Simulation summary

Si substituting for Sc at the Σ11 (113)[1-10] symmetric tilt grain boundary in L12 Al3Sc (one solute atom per 1.11 nm²) was studied in RPBE (remark: not checked against measurements), where its solute segregation energy to the energetically preferred site from a substitutional site in bulk Al3Sc (negative if bound) equals -1.13 eV.